Compound & Symmetry & Case & Theory & Remark & Result \\
\hline
K$_{2}$PbW$_{2}$O$_{8}$ & R$\bar{3}$m & - & GAM & - & computed E$_{g}$ 4.0 eV \\
Mg$_{6}$AuZn (100) & I4/mmm & d$_{slab}$ = 9.1 Å & MACE-MPA-0 (machine-learned potential) & - & surface energy 0.7 J/m^2 \\
CaMnSb$_{2}$ (100) & P4/nmm & d$_{slab}$ = 8.6 Å & DFT (PBEsol) & not the ground state & surface energy 0.7 J/m^2 \\
TiNb & I4/mmm & neutral Nb vacancy (site 2 of 2), 32-atom cell & HSE06 hybrid DFT & - & near-Fermi-level density of states (DOS, window half-width ≈ 0.4 eV) 1.154 states/eV per atom \\
Hf$_{2}$ZrSn$_{2}$Se$_{10}$ & P$\bar{1}$ & - & rVV10 & - & unit cell dimension a 3.837 Å; b 7.310 Å; c-axis lattice parameter 14.80 Å \\
Sc2InN3 & P2/m & neutral In vacancy, 24-atom cell & DFT-LDA & - & computed widest DOS gap near the Fermi level E$_{F}$ 0.691 eV; computed gap between the highest occupied and lowest unoccupied levels 0.000 eV \\
MnIr$_{5}$ & - & (010)-cut slab, approximately 11 Å thick, with Pt on the outermost Ir sites & HISS & - & computed E$_{g}$ 0.0 eV \\
AgGeSiP3 & P1 & - & HISS & - & atomic volume 20 A^3/atom \\
Ba$_{2}$Sc$_{2}$Sb$_{2}$P & I4/mmm & neutral P$_{\mathrm{Sb}}$ center, supercell of 35 atoms & HSE06 hybrid DFT & - & near-Fermi-level density of states (DOS, window half-width ≈ 0.4 eV) 0.657 states/eV per atom \\
Mn$_{2}$CoIn & F$\bar{4}$3m & Ni$_{\mathrm{Co}}$ center, 1 in every 8 substituted & N12 & doubtful & near-Fermi-level density of states (DOS, window half-width ≈ 0.4 eV) 0.919 states/eV per atom; spin polarization near the Fermi level 12.17 %; total spin moment per cell 13.21 μB; maximum local spin moment 3.284 μB \\
CoPt$_{4}$ (10$\bar{1}$1) & R$\bar{3}$m & d$_{slab}$ = 4.7 Å & DFT (PBEsol) & - & net spin moment 0.6 μB/atom \\
Pt$_{3}$Ag & I4/mmm & Cd$_{\mathrm{Ag}}$ center, 1 in every 8 substituted & PET-MAD-S 1.6 (machine-learned potential) & - & substitution energy E$_{sub}$ -0.8 eV \\
TiNbWAl$_{9}$ & Cm & neutral V$_{\mathrm{Al}}$ center (next to 8 Al, 3 Nb and 1 Ti), supercell of 36 atoms & DFT-LDA & - & near-Fermi-level density of states (DOS, window half-width ≈ 0.4 eV) 0.367 states/eV per atom \\
L21 MgNi$_{2}$Sb (110) & - & d$_{slab}$ = 10.8 Å & r2SCAN meta-GGA & - & avg. NN distance r$_{NN}$ 2.581 Å; distance between the top and bottom atomic planes of the slab 9.040 Å; shortest interatomic distance 2.481 Å \\
ZnTe & F-43m & Cr substituting for Zn, 1 in 16 & r2SCAN meta-GGA & - & unit cell dimension a 6.124 Å; mean dopant–neighbour distance over the 4 closest atoms 2.704 Å; ΔV/V (per-atom volumes) 0.523 % \\
Ti$_{2}$MnS$_{6}$ & C2/m & - & TASK & - & net spin moment 0.3 μB/atom \\
MgRh$_{2}$BiO$_{6}$ & R3 & neutral V$_{\mathrm{Rh}}$ center (site 1 of 2), supercell size: 40 atoms, reference: pure elements & DFT-LDA & doubtful: it includes the strain energy of another functional's geometry & E$_{form}$ 2.8 eV \\
Pt$_{4}$GaSn (101) & P4/mmm & d$_{slab}$ = 13.7 Å & HSE06 hybrid DFT & doubtful & near-Fermi-level density of states (DOS, window half-width ≈ 0.2 eV) 0.347 states/eV per atom \\
Sr3MgIn & Cmcm & (001) surface, 8.7 Å film & HSE06 hybrid DFT & - & workfunction 2.9 eV \\
Ag3NO3Se & R3c & Sb substituting for Ag, 1 in 12 & r2SCAN meta-GGA & - & computed widest DOS gap near the Fermi level E$_{F}$ 0.773 eV; computed gap between the highest occupied and lowest unoccupied levels 0.278 eV \\
Al$_{2}$BPAs$_{2}$ & P3m1 & Zn$_{\mathrm{Al}}$ center (next to 3 As and 1 P), 1 in every 8 substituted & WC & doubtful: it includes the strain energy of another functional's geometry & substitution energy E$_{sub}$ 0.7 eV \\
Ni$_{3}$AuIn$_{8}$ & Ibam & - & HSE06 hybrid DFT & - & near-Fermi-level density of states (DOS, window half-width ≈ 0.4 eV) 0.366 states/eV per atom \\
TmNi2P2 (100) surface & I4/mmm, tetragonal & 3.8 Å film & DFT (PBEsol) & - & workfunction 3.9 eV \\
Pb4S3Se & P2/m & neutral S vacancy (site 1 of 3), 32-atom cell & HSE06 hybrid DFT & - & computed widest DOS gap near the Fermi level E$_{F}$ 0.331 eV; computed gap between the highest occupied and lowest unoccupied levels 0.331 eV \\
CsO4Br & I41/amd & (001) surface, 14.8 Å film & SevenNet-l3i5 (machine-learned potential) & - & surface energy 0.1 J/m^2 \\
Mo3Si5C8 & R3m & - & HSE06 hybrid DFT & - & E$_{f}$ 0.2 eV per atom \\
Mo$_{4}$Pt$_{3}$Ag & Cmm2 & neutral N$_{\mathrm{i}}$ center, supercell of 32 atoms & r2SCAN meta-GGA & - & largest displacement magnitude among host-lattice atoms 0.146 Å \\
Ba$_{4}$Rh$_{2}$Ag & I$\bar{4}$2d & In$_{\mathrm{Ag}}$ center, 1 in every 4 substituted & r2SCAN meta-GGA & - & unit cell dimension a 9.898 Å; c-axis lattice parameter 9.507 Å; mean dopant–neighbour distance over the 8 closest atoms 3.533 Å; ΔV/V (per-atom volumes) 1.184 % \\
Nb$_{2}$VMo & F$\bar{4}$3m & neutral Vac$_{\mathrm{V}}$ center, supercell of 32 atoms & r2SCAN meta-GGA & - & average nearest-neighbor outward relaxation at the defect site -0.062 Å; largest displacement magnitude among host-lattice atoms 0.136 Å \\
inverse Heusler Fe$_{2}$CoAl (110) & - & d$_{slab}$ = 6.0 Å & HSE06 hybrid DFT & - & workfunction 4.7 eV \\
Ta$_{5}$RhPt$_{4}$ (110) & P4/mmm & d$_{slab}$ = 7.9 Å & PET-MAD-S 1.6 (machine-learned potential) & - & surface energy 2.8 J/m^2 \\
AsSBr & P2$_{1}$/m & - & DFT-LDA & doubtful: it includes the strain energy of another functional's geometry & E$_{f}$ -0.5 eV per atom \\